DFT results

crystal; space group; method; result
AgAu2Sn; Fm-3m; r²SCAN; "average net Bader charge per Au atom -0.47 e; average net Bader charge per Ag atom 0.23 e; average net Bader charge per Sn atom 0.72 e"
Al5Mn3; Cmmm; r²SCAN; "average net Bader charge per Mn atom -0.53 e; average net Bader charge per Al atom 0.32 e"